Computed values

Crystal & Space group & Case & Theory & Remark & Static dielectric constant & observed \\
\hline
marcasite ferrous disulfide & Pnnm, no. 58 & -1.5% (001) biaxial strain & PBE & - & 25.0 & unstrained FeS2 (Pa-3): static permittivity = 26.31 (infrared reflectivity oscillator fit) \\
K₄ZnP₂ & R-3m, no. 166 & - & PBEsol & doubtful & 8.5 & - \\
w-BN & P63mc & +1% uniaxial strain along [0001] & PBEsol & - & 6.9 & unstrained BN (cubic): static permittivity = 7.1 (polycrystal, 298 K, hot-pressed compact of crystallites, infrared reflectivity oscillator analysis) \\
ordered Mg₀.₅Zn₀.₅S₀.₇₅Se₀.₂₅ & P3m1, no. 156 & -1.6% (0001) biaxial strain & PBEsol & - & 8.0 & - \\
Sc2AlN3 & Imm2 & - & PBEsol & - & 11.8 & - \\
ZrCl₄ (zirconium chloride) & P2/c, no. 13 & under uniaxial strain of +2.4% in the [100] direction, other dimensions fixed & PBE+D3(BJ) & - & 5.9 & - \\
RbKCl2 & P4/mmm & - & PBE+D3(BJ) & - & 5.3 & - \\
Pb2ZrSnO6 & Cm & - & PBE & - & 60.5 & - \\
SnZrSi₂O₈ & I-4m2, no. 119 & - & PBEsol & - & 12.1 & - \\
SrCa₂F₆ & I4/mmm, no. 139 & +2% biaxial strain in (001), no Poisson relaxation & r2SCAN+D3(BJ) & - & 7.9 & - \\
LiBO2 & P21/c & -0.75% uniaxial strain along [001] & PBEsol & - & 5.4 & - \\
ordered Hf₀.₂₅Zr₀.₇₅O₂ & C222, no. 21 & +3% biaxial strain in (100), no Poisson relaxation & LDA & - & 16.5 & - \\
SiC (carborundum) & P3m1, no. 156 & - & PBE & - & 10.5 & SiC (α, 6H, P63mc): static permittivity = 10.2 \\
HfSnO₄ & R-3m, no. 166 & - & PBEsol & - & 25.9 & - \\
alpha-Si3N4 & P31c & - & PBEsol & - & 8.3 & static permittivity = 7.68 (α, CVD, at 35 GHz, density 3.15 g/cm3) \\
rutile hafnium(IV) oxide & - & uniaxially strained by +2.4% along [100] & PBEsol & doubtful & 26.6 & unstrained HfO2 (phase not stated): static permittivity = 25 (298 K) \\
LiCl & P63mc & -2.4% biaxial strain in the (0001) plane & PBEsol & - & 4.4 & unstrained LiCl (Fm-3m): static permittivity = 11.05 (298 K, at 2 MHz) \\
zinc-blende gallium mononitride & - & +1% (001) biaxial strain & r2SCAN & - & 10.1 & unstrained GaN (zincblende, F-43m): static permittivity = 9.3 \\
rhombohedral potassium metaniobate & R3m, no. 160 & under uniaxial strain of +1% in the [11-20] direction, other dimensions fixed & PBE & - & 25.5 & unstrained KNbO3 (Amm2): static permittivity = 700 (293 K, approximate value) \\
SbNbO4 & P-1 & - & r2SCAN & - & 29.5 & - \\
ordered Mg₀.₅Zn₀.₅S₀.₅Se₀.₅ & Pmm2, no. 25 & under uniaxial strain of +2% in the [001] direction, other dimensions fixed & PBE & - & 8.8 & - \\
rock-salt burnt lime & - & +2% (001) biaxial strain & PBEsol+D4 & - & 17.6 & unstrained CaO (Fm-3m): static permittivity = 11.8 (283 K, at 2 MHz) \\
cubic perovskite KMgF3 & Pm-3m & +1% biaxial strain in the (110) plane, other dimensions held & PBE & - & 7.3 & unstrained KMgF3 (Pm-3m): static permittivity = 5.98 \\
Cs₂TiF₆ (cesium hexafluorotitanate(IV)) & P-3m1, no. 164 & - & PBEsol & - & 8.6 & - \\